Simulation summary

According to N12, Rh₅Cu₄ in I4/mmm, No. 139 (remark: doubtful: it includes the strain energy of another functional's geometry) has a ΔE_f of 0.10 eV/atom.
According to DFT (r2SCAN), ordered Ba₀.₅Sr₀.₂₅Ca₀.₂₅Se₀.₇₅S₀.₂₅ in C2/m, No. 12 (C2/m configuration, 50% heteroatomic pairs) has a ΔE_f of -2.35 eV/atom.
At the BEEF-vdW level, CoOBr in Pmmn, No. 59 shows a ΔE_f of -0.73 eV/atom.
At the hybrid DFT (HSE06) level, Lu₃Sc₃Al₂N in Fmm2, No. 42 shows a ΔE_f of -0.66 eV/atom.
According to PET-OMat-S (machine-learned potential), HfPd₅ in Cmmm, No. 65 has a ΔE_f of -0.64 eV/atom.
According to hybrid DFT (HSE06), Mg2SnSe4 in I-42m has a ΔE_f of -0.96 eV/atom.
According to r2SCAN+rVV10, NaCa₄Ta₃O₁₂ in Im3̄m, No. 229 has a ΔE_f of -3.05 eV/atom.
According to DFT-LDA, SrGa₂ in P6/mmm, No. 191 has a ΔE_f of -0.53 eV/atom.
At the MS1 level, Co₄PtAl₃ in P4mm, No. 99 (remark: doubtful: it includes the strain energy of another functional's geometry) shows a ΔE_f of -0.44 eV/atom.
According to PET-OMat-S (machine-learned potential), V₄CrFe₃ in P4/mmm, No. 123 has a ΔE_f of -0.14 eV/atom.
According to DFT (PBEsol), half-Heusler VCoGe has a ΔE_f of -0.44 eV/atom.
At the hybrid DFT (HSE06) level, TlSe-type InGaSe2 in I4/mcm (started as I4cm) (remark: doubtful: it includes the strain energy of another functional's geometry) shows a ΔE_f of -0.61 eV/atom.